DFT results

Se diffusion in bulk Rh; r2SCAN (remark: this method missed its lab check); Se–V pair migration energy (Rh sites): 1.44 eV